WNi4Al in No. 216 by MACE-MPA-0 (machine-learned potential) => formation energy -0.08 eV atom⁻¹
Ag2MgSnSTe3 in No. 9 by PET-OMAD-S (machine-learned potential) => G_VRH 12.83 GPa, modulus of elasticity (Hill average) 34.54 GPa, ν (Hill average) 0.346, polycrystalline longitudinal sound velocity 3.187 km/s, shear sound speed (polycrystalline) 1.546 km/s, θD from elastic constants 166.6 K
Ti2TaV3C4 in No. 164, pressurized to 12 GPa by r²SCAN => ΔV/V -5.415 %
Hf3Ga2 in P4/mbm, +3% biaxial strain in the (001) plane by PET-OMAD-S (machine-learned potential) => V/N 18.9 Å³/atom
C4H5N3O5 in P-1, at 1 GPa by r²SCAN+D3(BJ) => longest H–X distance (X = first-shell neighbor) 1.075 Å, ΔV/V -5.040 %
ZrSnPt2S8 in C2/m, on the lattice of TiSnPt2S8 by HSE => calculated direct band gap 1.650 eV
VNbO5 in No. 129, -0.75% [100] uniaxial strain by MN12-SX => calculated direct band gap 3.123 eV
2H-BaNiO3 in No. 194, +1% equibiaxial strain in (11-20) by r²SCAN => harmonic average of the effective mass of holes over crystal directions 2.113 m_e, strain energy per atom 1.578 meV per atom, mean in-plane stress σ∥ (positive = tensile) 2.192 GPa
Pb3GeSe4 in No. 6, P1 atomic arrangement by PET-MAD-S 1.6 (machine-learned potential) (remark: doubtful: it includes the strain energy of another functional's geometry) => energy relative to the ordered Pm structure 2.784 meV per atom
YAg2Ga2 in No. 139, pressurized to 2.5 GPa by PET-OMat-S (machine-learned potential) => V/N 19.4 Å³/atom
NpCr2Ge2 in No. 139 by GGA-PBEsol => magnetic moment per atom 0.75 Bohr magnetons per atom
Ta3Co2Mo4 in No. 164 by GGA-PBEsol => V/N 15.1 Å³/atom
MgTl2CdF6 in No. 123, pressurized to 12 GPa by r²SCAN => V/N 13.7 Å³/atom
CeZnIn in P63/mmc, +2.25% biaxial strain in the (11-20) plane, other dimensions held by GGA-PBEsol => avg. NN distance rNN 2.934 Å, shortest Ce nearest-neighbour distance 3.271 Å, longest Ce–X distance (X = first-shell neighbor) 3.502 Å
Au2In4Pb in I4mm by PET-OMAD-S (machine-learned potential) => V/N 23.3 Å³/atom
AgNi2IO6 in No. 146, +2% equibiaxial strain in (0001) by vdW-DF-cx (remark: not the ground state) => magnetic moment per atom 0.40 Bohr magnetons per atom
PbSbSe2I in C2/m, at 4.5 GPa by r²SCAN => effective mass of electrons 0.25 m_e
TaZnAl2 in No. 139 by GGA-PBEsol => single-crystal elastic constant C13 67.60 GPa, single-crystal elastic constant C33 276.0 GPa, single-crystal elastic constant C44 101.7 GPa, ν (Hill average) 0.234, polycrystalline longitudinal sound velocity 5.691 km/s, shear sound speed (polycrystalline) 3.354 km/s
Ta4Co5P5 in No. 82, pressurized to 4 GPa by PBE0 => calculated direct band gap 2.713 eV
Ga3AlSe3S in No. 156, pressurized to 1.5 GPa by vdW-DF2 => calculated direct band gap 1.220 eV
La2RuTiO6 in P4/mmm by GGA-PBEsol => formation energy -2.77 eV atom⁻¹
Ba3SrZr2S4Te4 in Amm2 by GGA-PBEsol => formation energy -1.73 eV atom⁻¹
LiNbRhIn in No. 216, at the lattice parameters of LiNbRhAl by HSE => ν (Hill average) 0.312, polycrystalline longitudinal sound velocity 6.237 km/s, shear sound speed (polycrystalline) 3.260 km/s, θD from elastic constants 448.8 K
CdZr3O in No. 63 by GGA-PBEsol => bulk modulus B0 133 GPa